monoclinic Pb3Sb (Pm) was studied in DFT-LDA, where its Fermi-surface average of vF equals 8.557 10⁵ m/s. hcp Ir (P63/mmc) (under 10 GPa pressure) was studied in DFT-LDA (remark: doubtful), where its Fermi-surface average of vF equals 5.656 10⁵ m/s. AgInO2 (P4/mmm) was studied in DFT-LDA, where its Fermi-surface average of vF equals 2.477 10⁵ m/s. Within DFT (PBE), L12 Ni3Ge is found to have a Fermi-surface average of vF of 1.566 10⁵ m/s. hcp Rh (P63/mmc) (-1% uniaxial strain along [0001]) was studied in DFT (PBE) (remark: doubtful), where its Fermi-surface average of vF equals 3.621 10⁵ m/s and its strain energy equals 1.129 meV per atom. Within DFT (r2SCAN), cubic TiOs (Pm-3m) (in the unit cell of HfOs) (remark: doubtful) is found to have a Fermi-surface average of vF of 5.112 10⁵ m/s. hexagonal close-packed Re (uniaxial strain ∥ [1-100]: +1.6%) was studied in DFT (PBEsol) (remark: doubtful), where its Fermi-surface average of vF equals 4.896 10⁵ m/s. AuCu3-type ScIn3 (Pm-3m) (-3.6% uniaxial strain along [111], other dimensions held) was studied in DFT (PBEsol) (remark: doubtful), where its Fermi-surface average of vF equals 5.705 10⁵ m/s and its strain energy equals 10.88 meV per atom. fcc Fe (Fm-3m) was studied in DFT (PBE) (remark: not the ground state), where its Fermi-surface average of vF equals 3.669 10⁵ m/s, its spin polarization near EF equals 16.53 %, its maximum site-projected spin moment equals 1.078 μB, its G_VRH equals 141.4 GPa, its Young's modulus E in the Hill approximation equals 347.0 GPa and its c11 equals 338.3 GPa. In experiments on it, the ordered moment is 0.7 μB (γ (fcc), for Fe, approximate, metastable γ-Fe at low temperature), the Young's modulus is 120 GPa (austenite (fcc), 1185 K, dynamic technique) and the C11 is 154 GPa (γ (fcc), single crystal, 1428 K, adiabatic, approximate). In experiments on Fe (bcc, Im-3m), the shear modulus is 81.6 GPa. Within r²SCAN+rVV10, RhCu (P63/mmc) (on the lattice of CoCu) is found to have a Fermi-surface average of vF of 3.897 10⁵ m/s and a maximum site-projected spin moment of 0.388 μB. cubic LaTl3 (Pm-3m) (in the unit cell of LaIn3) was studied in LDA+SOC (remark: doubtful), where its Fermi-surface average of vF equals 5.223 10⁵ m/s. orthorhombic Ni3Pd (Cmmm) (under 4 GPa pressure) was studied in DFT (PBE), where its Fermi-surface average of vF equals 2.890 10⁵ m/s, its spin polarization near EF equals -65.79 % and its maximum site-projected spin moment equals 0.676 μB.